Computed values

At the PBEsol level, Zn₈Si₁₈O₄₁(BO₃)₂ (No. 5) (compare: mixture) shows a volume in PBEsol of 14.07 Å³ per atom and a formation energy in PBEsol of -2.514 eV per atom.

According to r²SCAN, BaCoN (Pnma) has a formation energy of -0.55 eV per atom.

At the r²SCAN level, Ba₄Al₆O₁₃ (No. 5) shows a formation energy of -3.20 eV per atom.

At the r²SCAN level, YWB₄ (No. 191) shows a shear modulus of 209 GPa and a Young's modulus of 487 GPa.

At the DD-r2SCANH with spin-orbit coupling level, La₂Bi₄O₉ (No. 5) shows a computed band gap of 2.94 eV.

According to r²SCAN, rock-salt YTe has a shear modulus of 26 GPa and a Young's modulus of 69 GPa.

According to r²SCAN, Lu₃ZrHgTl₃ (No. 166) has a net magnetic moment of 0.00 μB per atom.

At the r2SCAN's bands fitted to HSE06's (with spin-orbit coupling) level, AgHg₂AlTe₄ (No. 7) (temperature: 300, bands: hse06, carriers: electrons, doping: 19) shows a band gap of the bands used, in HSE06 with spin-orbit coupling of 0.77 eV.

At the r²SCAN level, the (120) surface of Cs6Cr7Te10 (Amm2) shows a surface energy of 0.22 J/m².

At the r²SCAN level, CuSi2 (Fm-3m) shows a density of 4.50 g/cm³, an energy above competing phases of 287 meV/atom, a cohesive energy of 4.16 eV/atom and a states at Fermi level of 0.31 per eV per atom.

At the Boltzmann equation in the hybrid HSE06 level, LuCuO₂ (No. 166) (temperature: 300) shows a mean lattice thermal conductivity at 300 K by the Boltzmann equation in HSE06 of 27.08 W/(m K), a lattice thermal conductivity in HSE06 at 300 K in the worst direction of 23.4 W/(m K), a ratio of the best direction's lattice thermal conductivity to the worst's at 300 K by the Boltzmann equation in HSE06 of 1.47, a mean width of the phonons, as a share of their frequency, at 300 K by the Boltzmann equation in HSE06 of 1.34 % and a share of the lattice thermal conductivity that is tunnelling between modes at 300 K by the Boltzmann equation in HSE06 of 0.34 %.

At the Boltzmann equation in PET-MAD, on a structure that the potential relaxed and DFT didn't level, AlTe (No. 194) (temperature: 300, grain: 50) shows a share of the lattice thermal conductivity that is tunnelling between modes at 300 K by the Boltzmann equation in a learned potential of 0.09 %, a share of the heat-carrying phonons' scattering that is by four-phonon collisions at 300 K by the Boltzmann equation in a learned potential of 11.6 %, a free path beyond which half of the heat is carried at 300 K by the Boltzmann equation in a learned potential of 166.2 nm, a lattice thermal conductivity along a at 300 K by the Boltzmann equation in a learned potential of 29.38 W/(m K), a lattice thermal conductivity along b at 300 K by the Boltzmann equation in a learned potential of 29.38 W/(m K) and a lattice thermal conductivity along c at 300 K by the Boltzmann equation in a learned potential of 1.54 W/(m K).

According to TASK, Ti4Sn5O18 (P321) has a computed excess of the least direct gap over the band gap in TASK of 0.05 eV.

According to r²SCAN, the (21-31) surface of GdAu3O6 (R-3) (remark: may be polar) has a surface energy of 1.21 J/m².

According to HSE06, Cs₄B₆Bi₅Sb₆ (No. 146) has a volume of 36.9 Å³ per atom.

According to r2SCAN+rVV10, InS (P63/mmc) has a computed Kane energy of the transition across the least direct gap of 2.83 eV.

According to r²SCAN, ZrBe₂ (No. 191) has a shear modulus of 100 GPa and a Young's modulus of 237 GPa.

At the r²SCAN level, BiGaO₃ (No. 26) shows a net magnetic moment of 0.00 μB per atom.

At the HSE06 level, Pt₄Ge₃SiTe₄ (No. 146) shows a computed least direct gap of 0.98 eV.

According to G0W0@r2SCAN, rock-salt MgS (No. 225) has a computed least direct gap by G0W0 with spin-orbit coupling of 5.72 eV and a computed excess of the least direct gap over the band gap by G0W0 with spin-orbit coupling of 0.94 eV.

According to HSE06, Mg₂SnGeSb₄ (No. 82) has a formation energy of -0.17 eV per atom.

At the phonons alone in r2SCAN, at 300 K level, ScMoC₂ (No. 194) (spin-orbit: if heavy) shows a phonon-limited resistivity at 300 K in r2SCAN, with any correction for spin-orbit coupling of 114.12 μΩ cm and a mean free path of electrons at 300 K in r2SCAN, with any correction for spin-orbit coupling of 1.2 nm.

At the r2SCAN+rVV10 with independent particles and HSE06's gap, where absorption reaches 1 per μm level, Ga2SnSe3 (R3m) (remark: by direct transitions alone, 0.41 eV above the indirect gap) shows a photon energy at which absorption reaches 1 per μm of 1.85 eV.

According to Boltzmann equation in r2SCAN, with K's mass set to 133, KAl₃GeSb₂ (No. 58) (temperature: 300, mass of: K, mass: 133.0) has a mean lattice thermal conductivity at 300 K by the Boltzmann equation in r2SCAN, with one element's mass changed of 3.34 W/(m K), a lattice thermal conductivity in its best direction at 300 K by the Boltzmann equation in r2SCAN, with one element's mass changed of 5.57 W/(m K), a lattice thermal conductivity in its worst direction at 300 K by the Boltzmann equation in r2SCAN, with one element's mass changed of 1.80 W/(m K), a ratio of the best direction's lattice thermal conductivity to the worst's at 300 K by the Boltzmann equation in r2SCAN, with one element's mass changed of 3.09, a mean lattice thermal conductivity with one isotope of each element at 300 K by the Boltzmann equation in r2SCAN, with one element's mass changed of 3.41 W/(m K) and a mean width of the phonons, as a share of their frequency, at 300 K by the Boltzmann equation in r2SCAN, with one element's mass changed of 0.93 %.